First-principles data

Compound & Symmetry & Method & Result \\
\hline
SrIr2SnSb & P4/nmm & HSE06 & elastic tensor component C$_{33}$ 198.3 GPa; elastic tensor component C$_{44}$ 50.93 GPa; Poisson's ratio (Hill) 0.350 \\
La$_{4}$Sn$_{2}$O & I4/mmm & PBEsol & elastic tensor component C$_{33}$ 79.96 GPa; elastic tensor component C$_{44}$ 16.21 GPa; Poisson's ratio (Hill) 0.329; aggregate compressional wave velocity V$_{P}$ 3.822 km s⁻¹; v$_{t}$ (polycrystal) 1.930 km s⁻¹; Debye temperature from elastic constants 210.7 K \\
Al2CS & I-42d & PBEsol & elastic tensor component C$_{33}$ 169.4 GPa; elastic tensor component C$_{44}$ 94.00 GPa; Poisson's ratio (Hill) 0.260; aggregate compressional wave velocity V$_{P}$ 8.760 km s⁻¹; v$_{t}$ (polycrystal) 4.986 km s⁻¹; Debye temperature from elastic constants 666.4 K \\
Hf$_{6}$CO$_{2}$ & P-31m & HSE06 & elastic tensor component C$_{33}$ 318.0 GPa; elastic tensor component C$_{44}$ 56.65 GPa; Poisson's ratio (Hill) 0.313; aggregate compressional wave velocity V$_{P}$ 4.613 km s⁻¹; v$_{t}$ (polycrystal) 2.405 km s⁻¹; Debye temperature from elastic constants 320.4 K \\